Computed values

With DFT (LDA), we obtain for the As_Sn defect in hexagonal diamond tin [P6_3/mmc] (with 25% arsenic) a length of lattice vector a of 4.620 angstrom, a cell length c of 6.775 angstrom, a mean dopant–neighbour distance over the 4 closest atoms of 2.694 angstrom and a per-atom volume change ΔV/V0 of -7.212 %.